Computed values

4H-silicon carbide, C-on-Si antisite, 4H polytype, charge 0, on the Si site with 4 C at 1.88 to 1.89 Å, atom: Si with 4 C at 1.88 Å, 5.1 Å from the defect by PBEsol ΔSCF on r²SCAN geometries (remark: such values missed their lab check; the frozen core may make Si's shifts 10 to 20% too large) → Si 2p XPS chemical shift vs. the equivalent site in the defect-free crystal -0.05 eV, Si 2p core-level binding energy shift relative to the average over Si sites in the perfect crystal -0.07 eV
HfO₂ on SiO₂ (both amorphous), Si atom (bonded to 3 O at 1.65 to 1.74 Å and 1 Ti at 2.61 Å; bonded to the added Ti; 1.3 Å into the amorphous SiO2 from the interface) at Ti on Hf's site (charge -4; spin moment 2 μB; at the interface) in a stack by PBEsol ΔSCF on HSE06 geometries (remark: atoms' shifts narrowly missed their lab check; one small model of the interface; the mean of any spin-split line; includes a wider rearrangement of the stack; atoms move off their sites; the frozen core made Si's shifts 12% too large in test molecules) → Si 2p core-level shift relative to the same atom in the defect-free structure -2.27 eV